First-principles data

compound & symmetry & theory & electrons per atom (filled shells, S 3p) & band centre from the Fermi level (filled shells, S 3p) [eV] \\
\hline
Sc2SnS & R3m & r2SCAN & 4.7 & -5.54 \\